DFT results

Mn diffusion along the Σ17 (410)[001] symmetric tilt grain boundary in fcc Cu by PBEsol (remark: the same calculation in r2SCAN missed its lab check) → substitutional manganese energy relative to the most stable manganese state there 0.00 eV, relative energy of the substitutional Mn–vacancy pair on Cu sites, referenced to the most stable Mn state there 0.43 eV, ΔE of the Mn interstitial or interstitialcy vs. the most stable Mn configuration there 0.32 eV
Mn diffusion along the Σ11 (113)[1-10] symmetric tilt grain boundary in fcc Ir by RPBE (remark: the same calculation in r2SCAN missed its lab check) → substitutional manganese energy relative to the most stable manganese state there 0.00 eV, relative energy of the substitutional Mn–vacancy pair on Ir sites, referenced to the most stable Mn state there 1.28 eV